BeCd2Se2Te (space group P3m1), on the lattice of BeZn2Se2Te by PBEsol+SOC => conduction-band effective mass 0.12 m_e
cesium potassium indium bromide (CsK2InBr4) (space group I4/mmm), under 1 GPa pressure by r2SCAN meta-GGA => conduction-band effective mass 0.48 m_e
Rb2AgBr7 (space group I4/mmm) by r2SCAN meta-GGA => conduction-band effective mass 0.21 m_e
Sr6MoW3O18 (space group R3) by DFT (PBEsol) (remark: doubtful) => conduction-band effective mass 7.27 m_e
C5H4Cl2OS2 (space group C2/c) by HSE06+D3(BJ) => conduction-band effective mass 1.34 m_e
yttrium scandium gallium nitride (YScGaN3) (space group Imm2) by r2SCAN meta-GGA => conduction-band effective mass 0.39 m_e
ordered inverse spinel magnesium orthotitanate by DFT (PBEsol) (remark: doubtful) => conduction-band effective mass 4.75 m_e
indium monotelluride (InTe) (space group C2/m) by r2SCAN meta-GGA => conduction-band effective mass 0.16 m_e [measured: InTe (tetragonal, I4/mcm): electron mass = 0.09 m_e]
mercury zinc selenide (HgZn3Se4) (space group I-42m) by TASK => conduction-band effective mass 0.14 m_e
La-Ag-Bi compound La3Ag3Bi4 (space group I-43d) by EV93 => conduction-band effective mass 0.30 m_e
CsKTeF6 (space group P312) by PBEsol+D3(BJ) => conduction-band effective mass 1.97 m_e
moganite (SiO2) (space group C2/c), -1.5% uniaxial strain along [100] by DFT (PBEsol) => conduction-band effective mass 0.50 m_e [measured: SiO2 (amorphous): electron mass = 0.5 m_e (film, tunnelling effective mass, thermally grown thin oxide, Fowler-Nordheim tunnelling)]
barium calcium tin oxide (BaCaSn2O6) (space group P4/mmm) by v2-sregTM => conduction-band effective mass 0.21 m_e
barium lead oxide (Ba4PbO5) (space group I4) by r2SCAN meta-GGA => conduction-band effective mass 0.71 m_e
Y-Nb-Ni-Sn compound YNbNi2Sn2 (space group R3m) by r2SCAN meta-GGA => conduction-band effective mass 0.52 m_e
alpha-cadmium diphosphide, under 2 GPa pressure by GLLB-SC => conduction-band effective mass 0.53 m_e
In4AlP4Sb (space group Imm2) by r2SCAN meta-GGA => conduction-band effective mass 0.09 m_e
magnesium zinc oxide (MgZn3O4) (space group Pmc2_1), shear strain of +4.5% between the [010] and [001] directions by r2SCAN+D4 => conduction-band effective mass 0.25 m_e
triclinic tetrathiafulvalene (C6H4S4) by HSE12 (remark: doubtful) => conduction-band effective mass 2.33 m_e
SrMoO4 (space group I41/amd) by r2SCAN-L => conduction-band effective mass 1.29 m_e
octasulfur monoxide (S8O) (space group Pca2_1), under 2 GPa pressure by rev-vdW-DF2 => conduction-band effective mass 2.34 m_e
PbSnS2 (space group Amm2), +2% biaxial strain in the (001) plane, other dimensions held by optB88-vdW (remark: doubtful: the k-points may have missed a band edge, or a crossing of bands) => conduction-band effective mass 0.23 m_e
Mg2Mn2S3Se (space group Cm), [001] axis strained uniaxially by +2% by DFT (PBEsol) => conduction-band effective mass 1.39 m_e
15R-zinc sulfide, +1.5% [0001] uniaxial strain, lateral dimensions fixed by DFT (PBEsol) => conduction-band effective mass 0.17 m_e [measured: unstrained ZnS (phase not stated): electron mass = 0.28 m_e (at Γ)]
PbHg4Te5 (space group I-4m2) by r2SCAN meta-GGA (remark: doubtful: the gap is so narrow that the bands may be inverted) => conduction-band effective mass 0.10 m_e
In2AlTeSe2 (space group Cm), -3% equibiaxial strain in (001) by DFT-LDA => conduction-band effective mass 0.15 m_e
indium gallium sulfide (InGa3S4) (space group R3m) by r2SCAN+D4 => conduction-band effective mass 0.21 m_e
Al2TeS4 (space group C2/m), shear strain of +4.5% between the [010] and [100] directions by rMS-RPBEl => conduction-band effective mass 0.48 m_e
Rb2PbSe2O8 (space group R-3m) by revTPSS => conduction-band effective mass 0.60 m_e
COS (space group R3m), at 3 GPa by r2SCAN+D3(BJ) => conduction-band effective mass 1.41 m_e
magnesium mercury telluride (MgHgTe2) (space group Pmn2_1) by HSE06 hybrid DFT => conduction-band effective mass 0.11 m_e
tin(II) bromide (SnBr2) (space group Pnma), [001] axis strained uniaxially by -1.5% by DFT-LDA => conduction-band effective mass 0.44 m_e